Simulation summary

Compound & System & Functional & Remark & Chlorine 2p3/2 ionisation energy referred to the adsorbate-free surface's vacuum level after calibration against a single measured line [eV] \\
\hline
low-cristobalite SiO$_2$ (101) facet terminated by single silanols at 4.9/nm² & Cl atom (bonded to Zn; accepting an H bond from O; one of 2 alike) of intact adsorbed ZnCl2, adsorbed at a surface density of 0.61 × 10¹⁴ per cm² & PBEsol ΔSCF on r2SCAN+rVV10 geometries & its lab check passed, but had no case like this & 204.40 \\
hydroxylated α-Al$_2$O$_3$(0001) surface with 15.3 bridging OH groups per nm² & Cl atom (bonded to Ga; accepting 2 H bonds from O) of intact adsorbed GaCl, adsorbed at a surface density of 0.73 × 10¹⁴ per cm² & r2SCAN ΔSCF on r2SCAN+rVV10 geometries & its lab check passed, but had no case like this; partly dissociated, with a bond stretched by over 18% & 201.66 \\